{"compound": "ordered Cs₀.₂Rb₀.₈H", "space_group": "Immm", "method": "r2SCAN+rVV10", "electron effective mass [m_e]": 0.67}